Computed values

We ran r2SCAN meta-GGA on In₂O₅Ru (C2/m, monoclinic) and found that its largest atomic moment is 1.05 μB, its magnetisation is 0.00 T and its size of the spin polarisation at Fermi level is 17 %.

We ran r2SCAN+U on Ba₄Mo₂O₁₂Tc (P6₃mc, hexagonal) and found that its largest atomic moment is 1.58 μB, its magnetisation is 0.00 T and its lead of parallel spins over the best other order is -49 meV per magnetic atom.

When Ta2NiO4Se2 (Amm2) is calculated with r2SCAN+rVV10, the largest atomic moment is 1.24 μB, the magnetisation is 0.00 T and the lead of parallel spins over the best other order is -88.8 meV per magnetic atom.

We ran r2SCAN+rVV10 on SnIr2O7 (Immm) (remark: the magnetic order is undecided) and found that its largest atomic moment is 0.80 μB, its magnetisation is 0.19 T, its size of the spin polarisation at Fermi level is 84 % and its lead of parallel spins over the best other order is -1 meV per magnetic atom.

When CrTe₄V (P2/m, monoclinic) is calculated with r2SCAN+rVV10, the largest atomic moment is 3.07 μB, the magnetisation is 0.38 T, the size of the spin polarisation at Fermi level is 73 % and the lead of parallel spins over the best other order is 8 meV per magnetic atom.

We ran HSE06 hybrid DFT on PdGeF6 (Fm-3m) and found that its largest atomic moment is 1.53 μB, its magnetisation is 0.00 T and its lead of parallel spins over the best other order is -18 meV per magnetic atom.

When B₃CoNbW₂ (Cmcm, orthorhombic) is calculated with r2SCAN meta-GGA (remark: the magnetic order is undecided), the largest atomic moment is 0.30 μB, the magnetisation is 0.06 T, the size of the spin polarisation at Fermi level is 2 % and the lead of parallel spins over the best other order is 0.9 meV per magnetic atom.

When AuIrO₄ (P2₁/c, monoclinic) is calculated with r2SCAN meta-GGA (remark: the magnetic order is undecided), the largest atomic moment is 0.18 μB, the magnetisation is 0.09 T, the size of the spin polarisation at Fermi level is 55 % and the lead of parallel spins over the best other order is 0.0 meV per magnetic atom.

We ran r2SCAN meta-GGA on CuNi₃ (P6₃/mmc, hexagonal) and found that its largest atomic moment is 0.63 μB, its magnetisation is 0.47 T, its size of the spin polarisation at Fermi level is 59 % and its lead of parallel spins over the best other order is 31 meV per magnetic atom.

We ran r2SCAN+rVV10 on As₃CoCr₂V (C2/m, monoclinic) and found that its largest atomic moment is 2.99 μB, its magnetisation is 0.54 T and its size of the spin polarisation at Fermi level is 85 %.

When GaInNi₂O₅ (P1, triclinic) is calculated with r2SCAN+U (remark: the magnetic order is undecided), the largest atomic moment is 1.71 μB, the magnetisation is 0.00 T and the lead of parallel spins over the best other order is -52.5 meV per magnetic atom.

When Al₃CoFe (C2/m, monoclinic) is calculated with r2SCAN meta-GGA, the largest atomic moment is 0.58 μB, the magnetisation is 0.03 T, the size of the spin polarisation at Fermi level is 28 % and the lead of parallel spins over the best other order is -77.9 meV per magnetic atom.